Computed values

Compound; Symmetry; Case; Functional; Remark; Surface energy per unit area [J/m^2]
tetragonal RuIrCu; P4/nmm; (100) facet, 10.7 Å film; r²SCAN+D3(BJ)-ATM; -; 3.00
hexagonal FeCo5; P-62m; (10-10) facet, 14.8 Å film; HSE06; doubtful: it includes the strain energy of another functional's geometry; 0.98
tetragonal Ca5Pd4Ag; P4/mmm; (101) facet, 10.3 Å film; r²SCAN; -; 1.17
Li2SrSe2; P-3m1; (11-20) surface, 8.6 Å film; r²SCAN; -; 0.60
Cu2STe; I-42d; (110) surface, 5.8 Å film; PET-OMAD-S (machine-learned potential); -; 0.41
tetragonal LaRhGa; P4/nmm; (100) facet, 10.7 Å film; WC; doubtful: it includes the strain energy of another functional's geometry; 1.23
orthorhombic Rh2CoCu2Al5; Amm2; (010) facet, 6.3 Å film; HSE06; doubtful: it includes the strain energy of another functional's geometry; 1.54
tetragonal ScTaGa; P4/nmm; (100) facet, 9.7 Å film; r²SCAN; -; 2.08